DFT results

r2SCAN meta-GGA predicts that Y2Ir3CuSi4 (P-4m2) has a mean Bader charge (Y) of 1.80 e, a mean Bader charge (Ir) of -2.33 e, a mean Bader charge (Cu) of -0.13 e and a mean Bader charge (Si) of 0.88 e. r2SCAN meta-GGA predicts that Y-124 (Y-124) has a mean Bader charge (Ba) of 1.57 e, a mean Bader charge (Y) of 2.24 e, a mean Bader charge (Cu) of 1.11 e and a mean Bader charge (O) of -1.22 e. r2SCAN meta-GGA predicts that Zr2AlSi (P21/m, no. 11) has a mean Bader charge (Zr) of 1.24 e, a mean Bader charge (Al) of -0.15 e and a mean Bader charge (Si) of -2.33 e. r2SCAN meta-GGA gives NbTe3O9 (Cc, no. 9) a mean Bader charge (Nb) of 2.88 e, a mean Bader charge (Te) of 2.56 e and a mean Bader charge (O) of -1.17 e. r2SCAN meta-GGA predicts that La6InGe2S14 (P3, no. 143) has a mean Bader charge (La) of 1.95 e, a mean Bader charge (In) of 1.34 e, a mean Bader charge (Ge) of 1.30 e and a mean Bader charge (S) of -1.12 e. r2SCAN meta-GGA predicts that Sr2CuAu3Ga4 (P-4m2, no. 115) has a mean Bader charge (Sr) of 1.43 e, a mean Bader charge (Cu) of -0.29 e, a mean Bader charge (Au) of -1.18 e and a mean Bader charge (Ga) of 0.24 e. r²SCAN+rVV10 predicts that C4H17B11 (P21/m, no. 11) has a mean Bader charge (C) of -0.50 e, a mean Bader charge (H) of -0.36 e and a mean Bader charge (B) of 0.74 e. r2SCAN meta-GGA gives Ba6Au3P (P21/c, no. 14) a mean Bader charge (Ba) of 1.12 e, a mean Bader charge (Au) of -1.59 e and a mean Bader charge (P) of -1.94 e. r²SCAN+rVV10 gives Hg3SnTe2F6 (C2/m) a mean Bader charge (Hg) of 0.45 e, a mean Bader charge (Sn) of 2.81 e, a mean Bader charge (Te) of 0.22 e and a mean Bader charge (F) of -0.77 e. r2SCAN meta-GGA gives Mn5Co6Si (Immm, no. 71) a mean Bader charge (Mn) of 0.51 e, a mean Bader charge (Co) of -0.45 e and a mean Bader charge (Si) of 0.14 e. r²SCAN+rVV10 gives C18H14N4O2 (P-1, no. 2) a mean Bader charge (C) of 0.32 e, a mean Bader charge (H) of 0.15 e, a mean Bader charge (O) of -1.24 e and a mean Bader charge (N) of -1.31 e. r2SCAN meta-GGA gives Rh6PdPt (P4/mmm) a mean Bader charge (Rh) of 0.06 e, a mean Bader charge (Pd) of -0.08 e and a mean Bader charge (Pt) of -0.28 e. r2SCAN meta-GGA gives zirconium nitride fluoride (P21/c, no. 14) a mean Bader charge (Zr) of 2.50 e, a mean Bader charge (N) of -1.68 e and a mean Bader charge (F) of -0.82 e. r2SCAN meta-GGA predicts that La2ScIn2 (C2/m, no. 12) has a mean Bader charge (La) of 1.22 e, a mean Bader charge (Sc) of 1.26 e and a mean Bader charge (In) of -1.85 e. r2SCAN meta-GGA gives ordered Sc2ZnIn0.5Ga0.5 (R-3m, no. 166) a mean Bader charge (Sc) of 1.40 e, a mean Bader charge (Zn) of -1.17 e, a mean Bader charge (In) of -1.48 e and a mean Bader charge (Ga) of -1.78 e. r2SCAN meta-GGA gives Ca2YAg2Al7 (R-3m) a mean Bader charge (Ca) of 1.26 e, a mean Bader charge (Y) of 1.67 e, a mean Bader charge (Ag) of -1.56 e and a mean Bader charge (Al) of -0.15 e.